Computed values

Task: estimate the r2SCAN+rVV10 result for MgTe (Pm-3n, cubic).
Answer: mass per unit volume 3.04 g/cm³, signed distance to the hull of all other phases (positive above) 138 meV/atom and E_coh 3.05 eV per atom
As measured, MgTe (phase not stated) has a density of 3.86 g/cm³ (hexagonal) and a cohesive energy of 2.86 eV per atom (heats of formation).

Task: estimate the r2SCAN+rVV10 result for RuO(NO3)2 (Immm).
Answer: mass per unit volume 2.92 g/cm³, signed distance to the hull of all other phases (positive above) 23 meV/atom and E_coh 4.12 eV per atom

Task: estimate the r2SCAN result for MnNiRhAl2 (I4mm, tetragonal).
Answer: mass per unit volume 6.91 g/cm³, signed distance to the hull of all other phases (positive above) 70 meV/atom, E_coh 4.77 eV per atom and DOS(E_F) 0.46 per eV per atom

Q: What does r2SCAN+rVV10 give for CoBr2 (Pnnm, orthorhombic)?
A: The mass per unit volume is 5.22 g/cm³, the signed distance to the hull of all other phases (positive above) is 55 meV/atom and the E_coh is 3.20 eV per atom.
In experiments on CoBr2 (P-3m1), the cohesive energy is 2.99 eV per atom (heats of formation). In experiments on CoBr2 (hexagonal, P-3m1), the density is 4.909 g/cm³ (298 K).

Q: What does r2SCAN+rVV10 give for GeNb2O7 (I4/mcm, tetragonal)?
A: The mass per unit volume is 4.73 g/cm³, the signed distance to the hull of all other phases (positive above) is 217 meV/atom and the E_coh is 6.16 eV per atom.

Q: What does r2SCAN give for VN (I4/mmm, tetragonal)?
A: The mass per unit volume is 6.04 g/cm³, the signed distance to the hull of all other phases (positive above) is 132 meV/atom, the E_coh is 5.95 eV per atom and the DOS(E_F) is 0.68 per eV per atom.
In the lab, VN (B1 rock-salt, Fm-3m) shows a density of 6.04 g/cm³ (directly measured, not X-ray). In the lab, VN (Fm-3m) shows a cohesive energy of 293 kcal/mol.

Task: estimate the r2SCAN result for Cu3Ti2TaO8 (P2/m, monoclinic).
Answer: mass per unit volume 5.52 g/cm³, signed distance to the hull of all other phases (positive above) 93 meV/atom and E_coh 5.97 eV per atom

Task: estimate the r2SCAN+rVV10 result for Pd3InAs3 (Cm, monoclinic).
Answer: mass per unit volume 8.61 g/cm³, signed distance to the hull of all other phases (positive above) 126 meV/atom, E_coh 3.91 eV per atom and DOS(E_F) 0.45 per eV per atom